First-principles data

α-quartz SiO2(10-10) with 7.6 vicinal silanols per nm², etch step (*O)3Si(OH) + HF(g) + NH3(g) → (*O)2SiF(OH) + *OH + NH3(g) (HF breaking the Si-O back bond, with NH3 as the proton's relay), 1.31 nm² cell; HSE06-D3(BJ)//r2SCAN+rVV10 with a CCSD(T) cluster correction (remark: not checked against measurements); co-adsorption energy of both molecules before reaction (negative if bound): -1.13 eV; reaction energy (from the separated reactants to the separated products): 0.51 eV; reaction energy (from the separated reactants to the adsorbed products, before desorption): 0.07 eV